DFT results

W-doped Σ7 (321)[-111] symmetric tilt grain boundary in bcc Mo, one solute atom per 0.93 nm²
functional: r2SCAN
remark: this method missed its lab check
segregation energy from a substitutional site in bulk Mo (negative if bound) (most stable site): 0.03 eV